Simulation summary

NbIr$_2$Ni (Cmcm) by DFT-PBEsol → N(E) within ~0.2 eV of E$_F$ 0.864 states/eV per atom
TiCoC2 (P4/nmm) by revTPSS → N(E) within ~0.2 eV of E$_F$ 0.558 states/eV per atom
Mo3IrN (Pm-3m) by AM05 → N(E) within ~0.2 eV of E$_F$ 0.873 states/eV per atom
δ-vanadium(III) nitride, at 4 GPa by GW (G₀W₀@PBEsol) → N(E) within ~0.2 eV of E$_F$ 0.839 states/eV per atom, ⟨v$_F$⟩ 4.393 10⁵ m/s